Simulation summary

Ca2MgBi2 [Cmc21] / r2SCAN+rVV10 / mean phonon frequency ⟨ω⟩ for Ca atoms: 145 1/cm / mean phonon frequency ⟨ω⟩ for Mg atoms: 215 1/cm / mean phonon frequency ⟨ω⟩ for Bi atoms: 71 1/cm
orthorhombic Mn2Ba2O5 [No. 55] / r2SCAN+U / mean on-site interatomic force constant (IFC) for Ba: 128 N/m / mean on-site interatomic force constant (IFC) for Mn: 281 N/m / mean on-site interatomic force constant (IFC) for O: 144 N/m
triclinic MnCo3La4O12 [No. 2], at 600 K / r2SCAN+U / median phonon mean free path for heat conduction: 9.1 nm / v_median of heat-carrying phonons: 2.7 km s⁻¹ / median lifetime of heat-carrying phonons: 3.2 ps
monoclinic TiAs2O7 (titanium pyroarsenate) [No. 14], at 600 K / DFT (r2SCAN) / frequency at 50% cumulative lattice thermal conductivity for 100 nm grains: 70 1/cm / frequency at 90% cumulative lattice thermal conductivity for 100 nm grains: 298 1/cm
Cu4O3 [I41/amd], at 600 K / DFT (r2SCAN) / median phonon mean free path for heat conduction: 19 nm / v_median of heat-carrying phonons: 2.1 km s⁻¹ / median lifetime of heat-carrying phonons: 8.2 ps
monoclinic NbBa2N3 [No. 15], at 300 K / DFT (r2SCAN) / κL,a: 2.2 W/mK / LTC along the b-axis: 1.6 W/mK / lattice thermal conductivity κl in the c direction: 1.7 W/mK
tetragonal AgErTe2 [No. 113] / r2SCAN+rVV10 and r2SCAN / C11: 73.3 GPa / C12: 35.8 GPa / C13: 40.7 GPa / C33: 68.2 GPa / C44: 29.3 GPa / C66: 40.5 GPa
triclinic AsOF3 (arsenic oxide trifluoride) [No. 1] / r2SCAN+rVV10 / lattice vibrational free energy at 50 K: 71 meV atom⁻¹ / lattice vibrational free energy at 100 K: 68 meV atom⁻¹ / lattice vibrational free energy at 200 K: 56 meV atom⁻¹ / lattice vibrational free energy at 298 K: 38 meV atom⁻¹ / lattice vibrational free energy at 600 K: -55 meV atom⁻¹ / lattice vibrational free energy at 1000 K: -231 meV atom⁻¹
Nb3O7F [Cm] / DFT (r2SCAN) / energy above hull (E_hull): 1 meV atom⁻¹ / cohesive energy: 6.61 eV/atom / mass per unit volume: 5.04 g/cc; vs expt.: Nb3O7F (orthorhombic, Cmmm): density 4.37 g/cm³ (calculated from X-ray cell)
cubic MnGa2O4 (manganese gallium oxide) [No. 227] / r2SCAN+U / mean on-site interatomic force constant (IFC) for Mn: 182 N/m / mean on-site interatomic force constant (IFC) for Ga: 273 N/m / mean on-site interatomic force constant (IFC) for O: 220 N/m
orthorhombic PtZnMgO4 [No. 74], CB electrons / HSE06 + SOC / absolute Seebeck coefficient S(T = 900 K) at doping level N = 1e+18 cm⁻³: -631 μV/K / absolute Seebeck coefficient S(T = 900 K) at doping level N = 1e+19 cm⁻³: -435 μV/K / absolute Seebeck coefficient S(T = 900 K) at doping level N = 1e+20 cm⁻³: -261 μV/K / absolute Seebeck coefficient S(T = 900 K) at doping level N = 1e+21 cm⁻³: -137 μV/K
TaRhSn [F-43m], at 300 K / DFT (r2SCAN) / median phonon mean free path for heat conduction: 59 nm / v_median of heat-carrying phonons: 2.5 km s⁻¹ / median lifetime of heat-carrying phonons: 19 ps
hexagonal TlMgSm [No. 189] / hybrid DFT (HSE06) / undoped conductivity σ along lattice vector a divided by scattering time τ at 300 K: 22 ×10¹⁸ per Ω m s / undoped conductivity σ along lattice vector a divided by scattering time τ at 600 K: 22 ×10¹⁸ per Ω m s / undoped conductivity σ along lattice vector a divided by scattering time τ at 900 K: 24 ×10¹⁸ per Ω m s / σc/τ (undoped, 300 K): 72 ×10¹⁸ per Ω m s / σc/τ (undoped, 600 K): 72 ×10¹⁸ per Ω m s / σc/τ (undoped, 900 K): 74 ×10¹⁸ per Ω m s
thiospinel FeLu2S4 / DFT (r2SCAN) / formation energy from the elements: -1.77 eV/atom
monoclinic BeP2O6 (beryllium polyphosphate) [No. 14] / DFT (r2SCAN) (remark: without LO-TO splitting) / highest optical phonon frequency at Γ: 1335 1/cm
orthorhombic MgCa2As2 [No. 36] / HSE06 + SOC / intrinsic Seebeck coefficient at 900 K with DOS scattering: -836 μV/K